First-principles data

[r2SCAN+rVV10] Im-3m Li(110) on Cmcm Y3Ge4(001): work of separation = 1.66 J/m², shortest distance across = 2.44 Å, contact potential = -1.18 eV
[r2SCAN+rVV10] PtCoO2(0001) on top of Hf3Si2(100): work of separation = 6.63 J/m², shortest distance across = 2.33 Å, contact potential = 1.87 eV
[r2SCAN+rVV10] Zr5Te4(110) on top of Cu(111), coincidence cell 2: work of separation = 1.65 J/m², shortest distance across = 2.54 Å, contact potential = -1.40 eV
[r2SCAN+rVV10] NbSb2(001) on top of BaMoO4(001), coincidence cell 3 (remark: this method failed a lab check: work of separation): work of separation = 1.05 J/m²
[r2SCAN+rVV10] WC(10-10) on top of TeO2(100), coincidence cell 3 (remark: this method failed a lab check: work of separation): work of separation = 0.286 J/m²
[r2SCAN+rVV10] TiS2(0001) on top of TlSe(110): work of separation = 0.323 J/m², shortest distance across = 3.21 Å, interface dipole = 1.36 eV
[r2SCAN+rVV10] MgGeAs2(100) on top of monoclinic Al2O3(100): work of separation = 0.478 J/m², shortest distance across = 2.02 Å, interface dipole = 0.192 eV
[r2SCAN+rVV10] Nd2O2Se(0001) on top of Li2CN2(101): work of separation = 0.869 J/m², shortest distance across = 1.86 Å, interface dipole = 0.527 eV
[r2SCAN+rVV10] SnS2(0001) on top of MgF2(110), coincidence cell 2: work of separation = 0.232 J/m², shortest distance across = 2.91 Å, interface dipole = -0.0826 eV
[r2SCAN+rVV10] ScNbO4(110) on top of InGaAs2(100) [zincblende (110)]: work of separation = 0.455 J/m², shortest distance across = 2.25 Å, interface dipole = -0.318 eV
[r2SCAN+rVV10] Cd(10-10) on top of B13C2(01-12), coincidence cell 3: work of separation = 2.46 J/m², shortest distance across = 2.19 Å, contact potential = -1.25 eV
[r2SCAN+rVV10] TiW(100) [bcc (100)] on top of Y4C5(010): work of separation = 3.83 J/m², shortest distance across = 1.98 Å, contact potential = 1.01 eV
[r2SCAN+rVV10] ZrRu(110) on top of Pd4Se(100): work of separation = 4.22 J/m², shortest distance across = 2.59 Å, contact potential = -0.565 eV
[r2SCAN+rVV10] MgS(100) on top of Si(100): work of separation = 0.523 J/m², shortest distance across = 2.32 Å, interface dipole = -1.65 eV
[r2SCAN+rVV10] P6422 TaSi2(10-10) on I-43m Li3NbO4(110) (remark: this method failed a lab check: work of separation): work of separation = 1.51 J/m²
[r2SCAN+rVV10] SrSn2As2(0001) on top of WSe2(0001) (remark: this method failed a lab check: work of separation): work of separation = 0.284 J/m²
[r2SCAN+rVV10] GaSb(110) on top of ZrSiO4(100): work of separation = 0.687 J/m², shortest distance across = 2.04 Å, interface dipole = 0.183 eV
[r2SCAN+rVV10] R-3c InF3(01-12) on F-43m ZnSe(110): work of separation = 0.615 J/m², shortest distance across = 1.96 Å, interface dipole = -0.0731 eV
[r2SCAN+rVV10] Y3Ge4(001) on top of InGaN2(100) [wurtzite (11-20)] (remark: this method failed a lab check: work of separation): work of separation = 2.16 J/m²
[r2SCAN+rVV10] ZrSiS(001) on top of ScPt(110): work of separation = 1.37 J/m², shortest distance across = 2.46 Å, contact potential = 1.15 eV
[r2SCAN+rVV10] CaGeN2(001) on top of ZnGeP2(100): work of separation = 1.81 J/m², shortest distance across = 1.66 Å, interface dipole = -1.73 eV
[r2SCAN+rVV10] P4/nmm PrSF(001) on F-43m GaAs(100): work of separation = 1.01 J/m², shortest distance across = 2.62 Å, interface dipole = -0.194 eV
[r2SCAN+rVV10] RbLaSe2(10-14) on top of TiO2(100) [P4_2/mnm]: work of separation = 0.676 J/m², shortest distance across = 2.44 Å, interface dipole = -1.26 eV
[r2SCAN+rVV10] Im-3m Li(110) on P4/mmm TiAl(101): work of separation = 1.86 J/m², shortest distance across = 2.70 Å, contact potential = -1.10 eV